DFT results

Task: estimate the PET-OMat-S (machine-learned potential) result for rock-salt ZnO in Fm-3m, No. 225 (uniaxial strain ε = +1.5% along [001]).
Answer: strain energy per atom 0.606 meV atom⁻¹ and tension-positive uniaxial stress 1.305 GPa